Calculated properties

- CdTa2C in P-3m1: DFT-PBEsol formation energy -0.45 eV/atom
- Ag2CsI3 in Cmcm: r²SCAN+rVV10 formation energy -0.79 eV/atom
- Zn3Ga10GeAs14 in C2: DFT-r2SCAN average volume per atom 22.6 A^3/atom
- Eu4WO7 in P21, (11-1) surface: DFT-r2SCAN γ_surf 0.87 J m-2